crystal & symmetry & case & functional & result \\
\hline
NbMn2S6 & C2/m, no. 12 & - & r²SCAN+D3(BJ) & D(E) averaged from about 0.2 eV below to about 0.2 eV above E_F 0.324 states/eV per atom; spin polarization near E_F -62.98 %; largest local magnetic moment (spin contribution) 2.869 μB \\
BaScSn & P4/nmm, no. 129 & (100) facet, 7.4 Å slab & HSE06 & D(E) averaged from about 0.2 eV below to about 0.2 eV above E_F 1.000 states/eV per atom \\